Computed values

We ran DFT-r2SCAN on rhombohedral Ni3RhSe6 (R3, rhombohedral) and found that its total magnetic moment per atom is 0.00 μB per atom.
When rhombohedral Ba3Fe(BO3)3 (R-3, rhombohedral) is calculated with r²SCAN+U, the total magnetic moment per atom is 0.00 μB per atom.
When monoclinic FeIF3 (P21/c, monoclinic) is calculated with r²SCAN+U, the total magnetic moment per atom is 0.00 μB per atom.
When orthorhombic Zr2FeCo2 (Immm, orthorhombic) is calculated with DFT-r2SCAN, the total magnetic moment per atom is 0.00 μB per atom.
When tetragonal Fe5Zn2Ga (I4/mmm, tetragonal) is calculated with DFT-r2SCAN, the total magnetic moment per atom is 1.59 μB per atom.
When tetragonal ordered LaMnGe0.5Si0.5 (P4mm, tetragonal) is calculated with DFT-r2SCAN, the total magnetic moment per atom is 0.00 μB per atom.
When orthorhombic Cu3MgO4 (Pmm2, orthorhombic) is calculated with DFT-r2SCAN, the total magnetic moment per atom is 0.00 μB per atom.
When monoclinic Co2PtSe6 (C2/m, monoclinic) is calculated with r²SCAN+rVV10, the total magnetic moment per atom is 0.00 μB per atom.
We ran DFT-r2SCAN on cubic HgCr2Se4 (Fd-3m, cubic) and found that its total magnetic moment per atom is 0.86 μB per atom. As measured, it has a saturation moment per atom of 0.771 μB (spinel, 4 K).
When orthorhombic NiCO3 (Pnma, orthorhombic) is calculated with r²SCAN+U, the total magnetic moment per atom is 0.00 μB per atom.
When YTiSi2O7 (C2) is calculated with r²SCAN+U, the total magnetic moment per atom is 0.09 μB per atom.
When triclinic CuC10N4H4S4Cl2 (P-1, triclinic) is calculated with r²SCAN+rVV10, the total magnetic moment per atom is 0.00 μB per atom.
When cubic Cs4NaPu3Br12 (Im-3m, cubic) is calculated with r²SCAN+rVV10, the total magnetic moment per atom is 0.85 μB per atom.
When Rb3SrCe2S6 (C2/m) is calculated with r²SCAN+rVV10, the total magnetic moment per atom is 0.00 μB per atom.
We ran r²SCAN+U on rhombohedral Rb3Y3PuO8 (R-3m, rhombohedral) and found that its total magnetic moment per atom is 0.27 μB per atom.
When eta-phase W3Co3C is calculated with DFT-r2SCAN, the total magnetic moment per atom is 0.71 μB per atom.